Calculated properties

corundum (Al2O3), Os substituting for Al (Os_Al), charge -2, spin 1/2, about C1 symmetry, nucleus: Os with 6 O at 2.08 to 2.39 Å, part of the defect and with the most spin | DD-PBE0 on HSE06 geometries (remark: transition-metal guests' couplings missed their lab check; this charge is never the stable one; the orbital term is left out, and may be large; the isotropic part lacks core polarization) | axial ¹⁸⁹Os hyperfine coupling b (A∥ = a + 2b): 49.1 MHz
monoclinic Ga2O3, Os substituting for Ga (Os_Ga), charge +2, spin 3/2, on the Ga site with 6 O at a mean 2.00 Å, about Cs symmetry, nucleus: Os with 6 O at 1.92 to 2.00 Å, part of the defect and with the most spin | r2SCAN on HSE06 geometries (remark: transition-metal guests' couplings missed their lab check; the orbital term is left out, and may be large; the isotropic part lacks core polarization; in a test radical the isotropic part was over 25% off the all-electron value) | axial ¹⁸⁹Os hyperfine coupling b (A∥ = a + 2b): 1.46 MHz
B4 ZnO, Os substituting for Zn (Os_Zn), charge +3, spin 1/2, about Cs symmetry, nucleus: Os with 5 O at 1.79 to 2.07 Å, part of the defect and with the most spin | r2SCAN on HSE06 geometries (remark: transition-metal guests' couplings missed their lab check; the orbital term is left out, and may be large; the isotropic part lacks core polarization; in a test radical the isotropic part was over 25% off the all-electron value) | axial ¹⁸⁹Os hyperfine coupling b (A∥ = a + 2b): -69.4 MHz